[LDA] SbGaS3 (space group R3c), at 0.5 GPa: calculated smallest valence-to-conduction band gap at the same k-point = 0.825 eV
[PBE0@PBE] ordered In0.5Al0.5P0.5As0.5 (space group P3m1): calculated smallest valence-to-conduction band gap at the same k-point = 2.616 eV
[EAM (force field)] Fe2PdPt3Ni2 (space group Cmmm): lowest ω_opt(Γ) (< 0 if imaginary) = 56.41 cm-1
[PET-OMat-S (machine-learned potential)] FeAu7 (space group Fm-3m) (remark: not the ground state; without LO-TO splitting): highest Γ-point phonon frequency = 149 cm-1
[r²SCAN] Cd5ZnSSe5 (space group Cm), uniaxial strain ε = +2.4% along [010]: volume per atom = 27.4 A^3/atom
[SevenNet-0 (machine-learned potential)] In4TeSeS2 (space group Fmm2): formation energy from the elements = -0.41 eV/atom
[PBE+D3] InGaNAs (space group P3m1): formation energy from the elements = -0.12 eV/atom
[WC] wurtzite cadmium selenide (remark: without LO-TO splitting): highest Γ-point phonon frequency = 190 cm-1